Calculated properties

* Cd7ZnS2Se6 in #6, As at the S position (next to 3 Cd and 1 Zn), 1 in 4: HSE (remark: doubtful) theoretical widest gap near the Fermi level 0.635 eV
* Zr6MnSn2 in P-62m, neutral Mn-on-Sn antisite, 27-atom cell: HISS largest spin moment on one atom 4.535 μB
* Ni2Cu in #15, (010)-oriented surface, 8.6 Å film: GGA-PBEsol density of states within about 0.2 eV of the Fermi level 1.582 states/eV per atom, spin polarisation near the Fermi level -73.73 %, largest spin moment on one atom 0.574 μB
* Sc3Rh in #62, (010)-oriented surface, 4.2 Å film: r2SCAN+SOC density of states within about 0.2 eV of the Fermi level 0.800 states/eV per atom
* KGeO6I in #149: MACE-MPA-0 (machine-learned potential) bulk modulus 49 GPa
* Ca2La2InSnGe4 in #10: SevenNet-l3i5 (machine-learned potential) formation energy -0.69 eV/atom
* BaIrSbO6 in #149, neutral H at an interstitial site, 27-atom cell: ωB97X theoretical gap between filled and empty levels 6.253 eV, net spin moment of the cell 5 μB, largest spin moment on one atom 1.324 μB
* Mn2NiO8 in #147: LDA (remark: doubtful: the gap is so narrow that the bands may be inverted) mean electron effective mass 1.77 m_e
* Ni6Cu7Al in #38: PET-OMat-S (machine-learned potential) formation energy -0.04 eV/atom
* CoNi3Cu2 in #156, (11-20)-oriented surface, 4.9 Å film: GGA-PBEsol surface energy 2.50 J/m2
* HgZn5S4Se2 in P3m1, As substituting for S (site 1 of 4), 1 in 16: HSE theoretical gap between filled and empty levels 0.000 eV
* Hg2SnSiAs4 in I-4, (100) surface, 6.0 Å film: HISS ionization energy 5.51 eV
* UOs2Si2 in #69, As at the Si position, 1 in 16: GGA-PBEsol density of states within about 0.4 eV of the Fermi level 1.233 states/eV per atom, net spin moment of the cell 0.007 μB, largest spin moment on one atom 1.451 μB
* MgSnSi2O6 in #146, sheet, 1 layer: rev-vdW-DF2 (remark: doubtful) hole mass (harmonic mean over directions) 7.159 m_e
* Ti4AgAl5 in P4/mmm, neutral Al vacancy (site 1 of 3), 40-atom cell: HSE density of states within about 0.4 eV of the Fermi level 0.482 states/eV per atom
* MgScCu2Ga2 in P-3m1, (11-20) surface, 4.2 Å film: vdW-DF3-opt1 theoretical band gap 0.00 eV